DFT results

compound; symmetry; system; method; result
Cd4BeSSe4 (11-20) surface; #160; 4.1 Å thick; HSE06; "mean distance to the closest neighbouring atom 2.415 Å; film thickness measured between the outermost atomic centers 2.740 Å; shortest interatomic contact 2.141 Å"
VTi2Si2 (100) surface; #127; 6.4 Å thick; GGA-PBEsol; "mean distance to the closest neighbouring atom 2.473 Å; film thickness measured between the outermost atomic centers 5.147 Å; shortest interatomic contact 2.411 Å"
LaSc5Zn4; -; (101) film, about 10 Å thick (on the ordered crystal's own axes), with Hf for the outermost Sc; GGA-PBEsol; "mean distance to the closest neighbouring atom 2.844 Å; height difference Δz between the highest and lowest atoms 8.972 Å; nearest-neighbor distance between a substituted site and the rest of the film 2.784 Å"
GaCu2RhSc4 (10-10) surface; #166; 4.0 Å thick; r²SCAN; "mean distance to the closest neighbouring atom 2.586 Å; film thickness measured between the outermost atomic centers 3.134 Å; shortest interatomic contact 2.422 Å"
Ga4CuAg (101) surface; #123; 13.7 Å thick; r²SCAN; "mean distance to the closest neighbouring atom 2.481 Å; film thickness measured between the outermost atomic centers 11.79 Å; shortest interatomic contact 2.400 Å"
ZnRhSc2 (110) surface; #225; 11.5 Å thick; r²SCAN; "mean distance to the closest neighbouring atom 2.733 Å; film thickness measured between the outermost atomic centers 9.332 Å; shortest interatomic contact 2.587 Å"
AuK2Cs3As2; -; slab model of the (11-20) surface, thickness ≈ 9 Å, indices referred to the ordered cell, Ag substituted for the outermost Au; GGA-PBEsol; "mean distance to the closest neighbouring atom 3.040 Å; height difference Δz between the highest and lowest atoms 6.507 Å; nearest-neighbor distance between a substituted site and the rest of the film 2.516 Å"
AlW2 (11-20) surface; #164; 13.3 Å thick; r²SCAN; "mean distance to the closest neighbouring atom 2.636 Å; film thickness measured between the outermost atomic centers 11.30 Å; shortest interatomic contact 2.562 Å"
RuSr2LiO6 (100) surface; #87; 10.9 Å thick; r²SCAN; "mean distance to the closest neighbouring atom 1.996 Å; film thickness measured between the outermost atomic centers 10.25 Å; shortest interatomic contact 1.765 Å"
CoGeTe (001) surface; #61; 16.5 Å thick; HSE06; "mean distance to the closest neighbouring atom 2.391 Å; film thickness measured between the outermost atomic centers 14.91 Å; shortest interatomic contact 2.268 Å"
Al3CoTa2 (10-10) surface; #194; 8.8 Å thick; GGA-PBEsol; "mean distance to the closest neighbouring atom 2.547 Å; film thickness measured between the outermost atomic centers 7.508 Å; shortest interatomic contact 2.415 Å"
Cu2PS4 (100) surface; #121; 13.3 Å thick; r²SCAN; "mean distance to the closest neighbouring atom 2.105 Å; film thickness measured between the outermost atomic centers 13.56 Å; shortest interatomic contact 2.017 Å"
AgMgSr (100) surface; #129; 9.1 Å thick; r²SCAN; "mean distance to the closest neighbouring atom 2.979 Å; film thickness measured between the outermost atomic centers 6.872 Å; shortest interatomic contact 2.785 Å"
RhTiSi (100) surface; #62; 12.4 Å thick; r²SCAN; "mean distance to the closest neighbouring atom 2.443 Å; film thickness measured between the outermost atomic centers 11.38 Å; shortest interatomic contact 2.287 Å"
Y6C2NTe3; -; (010) film, about 11 Å thick ({11-20} on the underlying hexagonal axes), with Se for the outermost Te; GGA-PBEsol; "mean distance to the closest neighbouring atom 2.490 Å; height difference Δz between the highest and lowest atoms 9.692 Å; nearest-neighbor distance between a substituted site and the rest of the film 2.980 Å"
Rh2ScSi2 (100) surface; #139; 5.9 Å thick; r²SCAN; "mean distance to the closest neighbouring atom 2.454 Å; film thickness measured between the outermost atomic centers 4.129 Å; shortest interatomic contact 2.324 Å"